{"formula": "BaPtZnIn", "sg": "R3m, no. 160", "xc": "DFT (PBEsol)", "Debye temperature from elastic constants [K]": 167.9}